{"formula": "SiCl2 adsorbed on the hydroxylated monoclinic ZrO2 (-111) surface (4.5 bridging OH/nm²)", "case": "associative (non-dissociative) adsorption at 0.75 nm⁻²", "xc": "r²SCAN+rVV10", "remark": "a bond of the surface opens", "shortest adsorbate–surface Cl–Zr distance [angstrom]": 2.83, "shortest adsorbate–surface Si–Zr distance [angstrom]": 2.73, "shortest adsorbate–surface Si–O distance [angstrom]": 1.75, "maximum adsorption-induced Si–Cl bond length change [angstrom]": 0.137}